First-principles data

B2GP-PLYP-D3(BJ)//ωB97X-D3(BJ) gives gaseous SiBr2I (name: dibromoiodosilyl radical) (remark: not checked against measurements) a vertical ionization energy of 8.36 eV, a vertical electron affinity of 2.14 eV, an adiabatic electron affinity of 3.09 eV and an anion vertical detachment energy of 3.68 eV.
TASK gives D019 MoRh3 (space group P63/mmc) (remark: not checked against measurements) a product ρλ of resistivity and mean free path (constant mean free path, along a) of 9.63 ×10⁻¹⁶ Ω m², a product ρλ of resistivity and mean free path (constant mean free path, along c) of 7.61 ×10⁻¹⁶ Ω m² and a product ρλ of resistivity and mean free path (constant mean free path, averaged over directions) of 8.85 ×10⁻¹⁶ Ω m².
LAK on r2SCAN geometries gives a Zn atom (neighbours O at 1.95, 2.01, 2.03 and 2.15 Å; nearest metal Zn at 2.79 Å; 3.93 Å from the defect) at interstitial H (charge 0; as H on metal; nearest metals Zn at 1.7 Å, Zn at 1.7 Å, Zn at 2.4 Å, Zn at 2.7 Å and Zn at 2.8 Å) in a-InZnO (In:Zn = 1:5) (remark: a learned potential made the glass; this form is never the stable one in HSE06) a net s spin on the atom (in its PAW sphere) of -0.002 electrons, a net p spin on the atom (in its PAW sphere) of 0.000 electrons and a net d spin on the atom (in its PAW sphere) of 0.007 electrons.
scalar-relativistic r2SCAN predicts that an isolated pair of neutral Be and P atoms (lowest electronic state found, relative to the separate atoms) (remark: not checked against measurements) has an interaction energy (0.07 Å apart) of 7856.4 eV, an interaction energy (0.1 Å apart) of 4682.0 eV, an interaction energy (0.125 Å apart) of 3294.9 eV, an interaction energy (0.15 Å apart) of 2436.8 eV, an interaction energy (0.2 Å apart) of 1485.1 eV and an interaction energy (0.25 Å apart) of 996.7 eV.
r2SCAN-D4/SMD//B3LYP-D4 predicts that the aqueous cleavage of the Si-Si bond of Si(SiH3)3-SiH3 (a cluster model of silicon) by HF2⁻ (3 further explicit waters, etchant at 1 mol/L, associative path) (remark: this method missed its lab check) has a Gibbs energy barrier at 25 °C (largest rise from the reactants or any minimum reached first) of 136.7 kJ/mol and a log10 of the Eyring rate per bond in s⁻¹ (25 °C, 1 mol/L of etchant) of -11.1.
ωB97X-D3(BJ) gives the transition state of the gas-phase reaction Si(CH3)2(N(CH3)2)2 + HOSiH2OSiH2OH → Si(CH3)2(N(CH3)2)(OSiH2OSiH2OH) + HN(CH3)2 (singlet path; second reactant: a molecular model of a pair of neighbouring silanols; surface modeled: silica) a Si-N distance (breaking bond) of 1.94 Å, a Si-N Mayer bond order (breaking bond) of 0.71, a H-O distance (breaking bond) of 1.77 Å, a H-O Mayer bond order (breaking bond) of 0.08, a Si-O distance (forming bond) of 2.23 Å and a Si-O Mayer bond order (forming bond) of 0.32.
r2SCAN predicts that Ca-doped antipolar orthorhombic Pbca Hf0.5Zr0.5O2 with 3.12% Ca on the cation sites and 1.56% charge-compensating O vacancies on the O sites (Zr16Hf15CaO63 SQS supercell, one configuration, matched to the polar phase's (111) plane at +3% biaxial strain, own lowest-energy orientation) (remark: not checked against measurements) has an energy relative to the polar Pca21 film of 6.4 meV per formula unit.
rev-vdW-DF2 gives the reaction CH3C(C)OH* → CH2C(C)OH* + H* on Rh(211) (remark: this method missed its lab check) an activation barrier from the adsorbed reactant of 0.36 eV.
r2SCAN+rVV10 gives polar orthorhombic (Pca21) ZrO2 with In on 12.5% of the cation sites and Nb on 12.5% of the cation sites (stress-free, one quasi-random Zr24In4Nb4O64 cell, single domain, axis 1 the long one and 3 along the polarization as counted from fluorite) (remark: not checked against measurements) a piezoelectric constant e33 of -1.93 C/m², a piezoelectric constant e31 of -2.74 C/m², a piezoelectric constant e32 of -2.15 C/m², a piezoelectric constant e15 of -0.39 C/m² and a piezoelectric constant e24 of 0.73 C/m².
HISS gives the V_Hf defect in m-hafnia (spin magnetic moments of 0 and 1 μB in charge states -2 and -3, respectively, metastable in charge state -3) (remark: one charge is never the lowest (negative U); a lower electronic state was found; one vibration describes it poorly; such values missed their lab check) a Huang Rhys factor (charge -2, from the geometry of charge -3) of 39, an effective phonon energy (charge -2, along the -2/-3 configuration coordinate) of 99 meV, a Huang Rhys factor (charge -3, from the geometry of charge -2) of 130 and an effective phonon energy (charge -3, along the -2/-3 configuration coordinate) of 32 meV.
HSE06//r2SCAN+rVV10 predicts that the reaction O(surface) + Cl2(g) → 2 Cl(surface) + 1/2 O2(g) on originally adsorbate-free bixbyite In2O3(111) following oxygen-to-chlorine exchange (3.4 O removed per nm², 2 Cl added per O removed) (1.78 nm² slab cell) (remark: not checked against measurements; a rebuilt layer, which a real surface needn't reach) has a mean reaction energy (from zero up to this coverage) of -1.35 eV.
transition-state theory on optB88-vdW//r2SCAN+rVV10 (no better than guessing on published processes) predicts that the initial uptake of WCl5 with no inhibitor on bare (100) face of TiN vs. amorphous SiO2 with 4.1 OH per nm² (at 10 Pa precursor) (remark: r2SCAN+rVV10 missed its lab check on sticking probabilities; first steps on ideal surfaces, not a film's selectivity; one patch of a glass that a learned potential made; the slab has a lower form; this approach missed its lab check on selectivity; uptake on TiN(100) may be too high) has a log10 of the uptake rate on TiN(100) over that on SiO2 (250 °C) of 0.1, a log10 of the uptake rate on TiN(100) over that on SiO2 (400 °C) of 0.7 and a log10 of the uptake rate on TiN(100) over that on SiO2 (550 °C) of 1.2.
optB88-vdW//rev-vdW-DF2 predicts that the reaction Co(cyclo[CCHCHCHCH])* → Co* + cyclo[CCHCHCHCH]* on Co(0001) (remark: this method puts whole depositions too far uphill) has a reaction energy (each species adsorbed separately) of 0.62 eV.
PBEsol on r2SCAN geometries predicts that an extra Y atom in amorphous Ti42C17N41 (relaxed from the largest voids, mean over sites) (remark: the same calculation in r2SCAN missed its lab check; a learned potential made the glass; other atoms move most in some hops; single hops understate the barrier to diffusion) has a barrier of the easiest single hop of 1.96 eV and a solution energy at the easiest hop's saddle (against bulk Y) of -1.49 eV.
r2SCAN predicts that interstitial C at the coincidence interface of tetragonal MoSi2(110) with N-terminated wurtzite AlN(000-1) (one solute atom per 0.71 nm², matched at 4:9 surface cells, rotated by 0.1°, AlN strained by -2.8% and -3.1%) (remark: not checked against measurements; an idealized interface, with no sites tried inside the AlN) has a segregation energy from an interstitial site in bulk MoSi2 (negative if bound) (most stable site) of -3.69 eV.
HSE06 on r2SCAN+rVV10 geometries predicts that an isolated slab with 7 metal-atom layers built from bulk ferroelectric Pca21 Hf0.5Zr0.5O2 in the (101) orientation (polarization along the c axis, alternating Hf/Zr layers, bare surfaces) (remark: this method missed its lab check; the k-mesh can miss a band edge) has an ionisation energy (from the bulk band edge, polarization's positive face) of 6.31 eV and an ionisation energy (from the bulk band edge, polarization's negative face) of 8.34 eV.
PBE0-D3(BJ)//ωB97X-D3(BJ) gives the reactant complex of the gas-phase reaction HfCl4 + SiH(OSiH3)3 → Hf(Si(OSiH3)3)Cl3 + HCl (singlet; second reactant: a molecular model of a hydride; surface modeled: silica) (remark: not checked against measurements) an enthalpy at 298 K relative to the separated reactants of -66.3 kJ/mol.
HSE06 ΔSCF on r2SCAN geometries predicts that a vacancy of O next to a vacancy of O in alpha-SnO (space group P4/nmm) (charge +2, atom: O with 4 Sn at 2.15 to 2.43 Å, 2.4 Å from the defect) (remark: such values missed their lab check) has a core-level O 1s binding-energy shift (relative to the perfect crystal) of 0.26 eV.
r2SCAN predicts that an O atom (neighbours Ga at 1.85 Å (which has 4 O), In at 2.12 Å (5 O), In at 2.15 Å (5 O); 3.63 Å from the defect) at an O vacancy holding two H (charge 0; as two H on metals; the missing O was bonded to 3 In and 1 Ga; nearest metals Ga at 1.7 Å, In at 2.1 Å, In at 2.3 Å, In at 2.6 Å and Zn at 3.4 Å) in a-InGaZnO4 (remark: such values missed their lab check; a learned potential made the glass) has a quadrupole coupling C_Q of ¹⁷O of 4.39 MHz and a field-gradient asymmetry η of 0.42.
ωB97M-V without VV10//ωB97X-D3(BJ) gives gaseous IrO2Cl (name: chlorodioxoiridium) a dipole moment of 0.31 D.
LC-ωPBE-D3(BJ)/SMD//B3LYP-D4 predicts that the aqueous cleavage of the Ti-N bond of Ti(OH)3-NHTi(OH)3 (a cluster model of the oxidised surface of a nitride of Ti) by HF2⁻ with NH4⁺ (1 M pre-complexed etchant, +3 explicit H2O, new metal-ligand bond forms first) (remark: this method missed its lab check; the metal has fewer neighbors than in many solids, so may react far more easily than its film; the metal may hold too few waters; ωB97M-V's barriers on metals are below measured ones; forms with a further bridge, which can be much lower, were left out) has a Gibbs energy barrier at 25 °C (largest rise from the reactants or any minimum reached first) of 25.9 kJ/mol and a log10 of the Eyring rate per bond in s⁻¹ (25 °C, 1 mol/L of preassociated etchant) of 8.3.
r2SCAN + SOC predicts that Y4Co3Ga16 (space group P4/mmm) (structure optimized with r2SCAN) has a mean Fermi velocity of 5.95 ×10⁵ m/s.
rev-vdW-DF2//r2SCAN+rVV10 predicts that the reaction Hf(NMe2)4 → C8H23HfN4* + H* (by C-H scission; Hf(NMe2)4 = tetrakis(dimethylamido)hafnium) at a full inhibitor layer of acetic acid (bound by AcOH + OH* → C2H3O2* + H2O; 3.8 per nm²) on model ruthenium native oxide, disordered RuO2 on Ru(0001), OH density 3.8 per nm² (in-plane cell area 1.57 nm²) (remark: not checked against measurements; its electronic state is in doubt; one patch of a glass that a learned potential made) has a transition-state energy (relative to the separated reactants) of 0.26 eV, an activation barrier (from the adsorbed state) of 1.26 eV and a shift of the transition-state energy by the inhibitor (inhibited less uninhibited surface, each at its best site) of 1.82 eV.
r2SCAN+rVV10//rev-vdW-DF2 predicts that CH2CHCHCHO* + O* -> CH2CHCHCO* + OH* on Ru (0001) (remark: the same calculation in rev-vdW-DF2 missed its lab check) has an activation barrier from the separately adsorbed reactants of 1.52 eV.
rev-vdW-DF2 predicts that Al(CH3)2BrCl* dissociation to Al(CH3)2Cl* + Br* on the Al3Sc(111) surface exposing both Al and Sc (remark: this method missed its lab check) has an activation barrier from the adsorbed reactant of 0.08 eV.
HSE06 gives the Cl_C–V_Si center in 4H-silicon carbide (space group P63mc) (4H polytype, charge +1, spin 1, on the hexagonal site of Si and the quasi-cubic site of C, about Cs symmetry, nucleus: Si with 4 C at 1.82 to 1.91 Å, 4.52 Å from the atom with the most spin) (remark: the isotropic part lacks core polarization) an isotropic ²⁹Si hyperfine coupling a of 10.3 MHz and an axial ²⁹Si hyperfine coupling b (A∥ = a + 2b) of -0.80 MHz.
BEEF-vdW on rev-vdW-DF2 geometries gives an ordered monolayer of the thiol C18H38S (R-SH → RS* + H*, R = octadecyl, H* on a surface anion) on bare rutile SnO2(110) (surface density 4.66 molecules per nm², 2 in each cell) (remark: not checked against measurements; sensitive to the slab's thickness; the slab's gap closes, so charge may pass between its sides) a reaction energy per molecule (from the uncoated surface and the gas, negative if favourable) of -1.82 eV.
transition-state theory on HSE06-D3(BJ)//r2SCAN+rVV10 predicts that the reaction O-Hf(NEtMe)3* + H2O → O-Hf(NEtMe)2(OH)* + HNEtMe (co-reactant's ligand exchange; following O-H* + Hf(NEtMe)4 → O-Hf(NEtMe)3* + HNEtMe; the grafted Hf is bonded to one O and two OH of the surface) on hydroxylated α-Al2O3(0001), with 15.3 bridging OH per nm² (1.37 nm² cell) (remark: r2SCAN+rVV10 missed its lab check on barriers) has a log10 of the rate of crossing the barrier in s⁻¹ (from the gas at 1 Torr, per free site, 100 °C) of -0.6, a log10 of the rate of crossing the barrier in s⁻¹ (from the gas at 1 Torr, per free site, 200 °C) of 0.1, a log10 of the rate of crossing the barrier in s⁻¹ (from the gas at 1 Torr, per free site, 300 °C) of 0.6, a log10 of the rate of crossing the barrier in s⁻¹ (from the gas at 1 Torr, per free site, 400 °C) of 0.9, a log10 of the rate constant of crossing the barrier in s⁻¹ (from the adsorbed state, 100 °C) of 2.3 and a log10 of the rate constant of crossing the barrier in s⁻¹ (from the adsorbed state, 200 °C) of 4.5.
r2SCAN + T-matrix and Boltzmann transport gives the Te_As defect in gallium(III) arsenide (BTE-RTA, T = 300 K, q = +1, n_def = 1e20 cm⁻³, carrier-phonon scattering not included) (remark: this method missed its lab check on dopants that give free carriers; the defect's scattering is probably a little low) a phonon frequency (below which 50% of the heat is carried) of 1.6 THz and a phonon mean free path (below which 50% of the heat is carried) of 170 nm.
PW6B95-D3(BJ)//ωB97X-D3(BJ) predicts that an intermediate complex in the ligand exchange IrCl3 + Al(CH3)3 → Ir(CH3)Cl2 + Al(CH3)2Cl in the gas phase (triplet, with both the old and the new bonds, off the path) (remark: not checked against measurements; strong spin-orbit coupling is left out) has an enthalpy at 298 K relative to the separated reactants of -177.4 kJ/mol.
HSE06 on r2SCAN+rVV10 geometries gives a proton bonded to O at the 180° domain wall on (010) in polar orthorhombic (Pca2₁) HfO2 (tetragonal order parameter of equal sign on both sides, polar layers in registry, charge q = +1, defect at (0.25, 0.75, 0.25) referred to the nonpolar parent cell, O site (CN 3), 53 Å² of wall per defect) (remark: not checked against measurements; the proton changes its anion as the wall passes; uncorrected for its images' field, which can attract the wall) a size of its energy difference between the two domains of 0.008 eV.
r2SCAN predicts that interstitial F in Mo3Si (space group Pm-3n) (another low site, F next to 1 Si and 3 Mo, 1.35 Å from the nearest ideal Si site) (remark: not checked against measurements) has a relative energy (above r2SCAN's most stable site, which has F next to 1 Si and 3 Mo; without zero-point energy) of 0.04 eV.